DFT results

Task: estimate the ωB97M-V//r²SCAN+rVV10 result for the reaction CH3* + H* → CH4(g) (recombinative desorption) at two bonded surface atoms (C-CH3 and C-H) on diamond (110) face with all other surface sites capped by H atoms (A = 1.07 nm² per surface cell) (remark: not checked against measurements).
Answer: reaction energy (to the separated products) 2.34 eV, reaction energy (to the adsorbed products, before desorption) 2.17 eV and desorption energy of the gaseous product 0.18 eV

Task: estimate the transition-state theory on rev-vdW-DF2//r²SCAN+rVV10 result for the reaction O-Zr(NEtMe)3* + H2S → O-Zr(NEtMe)2(SH)* + HNEtMe (co-reactant's ligand exchange; following O-H* + Zr(NEtMe)4 → O-Zr(NEtMe)3* + HNEtMe; the grafted Zr is bonded to one O and one OH of the surface) on α-cristobalite SiO₂(101) slab with 4.9 single Si–OH groups per square nanometer of surface (in-plane supercell area of 1.63 nm²) (remark: r2SCAN+rVV10 missed its lab check on barriers).
Answer: log10 of the rate constant of crossing the barrier in s⁻¹ (from an intermediate, 100 °C) 4.4, log10 of the rate constant of crossing the barrier in s⁻¹ (from an intermediate, 200 °C) 5.7, log10 of the rate constant of crossing the barrier in s⁻¹ (from an intermediate, 300 °C) 6.5 and log10 of the rate constant of crossing the barrier in s⁻¹ (from an intermediate, 400 °C) 7.0

Task: estimate the HSE result for W on Hf's site next to Zr on Hf's site in monoclinic HfO2 [P21/c] (charge +1, spin 1/2, about C1 symmetry, nucleus: O with 1 W at 1.95 Å and 2 Hf at 2.12 to 2.21 Å, 1.95 Å from the atom with the most spin).
Answer: isotropic ¹⁷O hyperfine coupling a 0.32 MHz, axial ¹⁷O hyperfine coupling b (A∥ = a + 2b) -5.79 MHz, quadrupole coupling eQVzz/h of ¹⁷O -2.85 MHz, field-gradient asymmetry η 0.48, net spin on the atom (in its Voronoi cell) 0.035 electrons and net p spin on the atom (in its PAW sphere) 0.012 electrons

Task: estimate the HSE result for sulfur on the oxygen site (S_O) in HfZrO₄ (HZO) [No. 7] (polar orthorhombic phase, Hf and Zr in alternate (001) planes, charge -1, spin 1/2, on the O site with 1 Hf and 2 Zr at a mean 2.11 Å, about C1 symmetry, nucleus: Zr with 6 O at 2.10 to 2.38 Å and 1 S at 2.37 Å, with the most spin) (remark: hardly checked against measurements for such a metal; much of the isotropic part may be the PAW potential's error; the isotropic part is numerically unsure by about 3 MHz; the orbital term is left out, and may be large; the isotropic part lacks core polarization).
Answer: isotropic ⁹¹Zr hyperfine coupling a 68.2 MHz

Task: estimate the PBEsol ΔSCF on r²SCAN+rVV10 geometries result for a surface Si atom (bonded to N and Si, and to F and N of the adsorbate; 0.4 Å below the adsorbate-free surface's top heavy atom) beside reacted NF3 (split into N (on Si) and 3 × F (on Si)) on Si(100)-(2×1), with one NH2 and one H on each dimer, and every NH2 on the same side of the row (coverage 0.85 per nm²) (remark: other products may be lower).
Answer: core-level Si 2p3/2 binding energy (from the vacuum level of the adsorbate-free surface, calibrated to one measured line) 105.67 eV and core-level Si 2p3/2 binding-energy shift (relative to the substrate's own line) 2.28 eV

Q: What does r²SCAN on HSE06 geometries give for the complex formed by beryllium on the gallium site and aluminum on the gallium site (Be_Ga–Al_Ga) in β-gallium oxide [No. 12] (charge +1, spin 1, on the Ga site with 4 O at a mean 1.84 Å and the Ga site with 6 O at a mean 2.00 Å, about C1 symmetry, nucleus: O with 1 Be at 1.73 Å and 2 Ga at 1.93 to 2.13 Å, 2.67 Å from the atom with the most spin) (remark: in a test radical the isotropic part was over 25% off the all-electron value)?
A: The isotropic ¹⁷O hyperfine coupling a is -48.7 MHz and the axial ¹⁷O hyperfine coupling b (A∥ = a + 2b) is -51.7 MHz.

Task: estimate the HSE06 ΔSCF on r²SCAN geometries result for the O atom (of those within 4 Å) whose 1s level changes most at interstitial H (charge -1) in amorphous oxide with a metal composition of In:Ga:Zn = 2:1:1 (remark: not checked against measurements; a learned potential made the glass; without the cell's charged background, about 0.2 eV higher per unit of positive charge; some sites aren't minima in HSE06; some sites include a lasting rearrangement of the glass; most sites probably have a lower form).
Answer: core-level O 1s binding-energy shift (relative to its element's mean in the defect-free film, mean over the 4 sites where it's bonded to 1 In, 1 Ga and 1 Zn) -0.35 eV

Q: What does RPBE on rescaled rev-vdW-DF2 geometries give for P in a subsurface interstitial site below the N-terminated (101̄1) face of TaN in the ε phase (P: 1.2 at./nm², strongest-binding site 2.15–4.3 Å deep) (remark: the same calculation in rev-vdW-DF2 missed its lab check on pure metals; a host atom moved far off its site)?
A: The absorption energy (P taken from gaseous PH3 minus 3/2 H2, negative if exothermic) is 6.72 eV and the energy relative to P on the surface is 8.38 eV.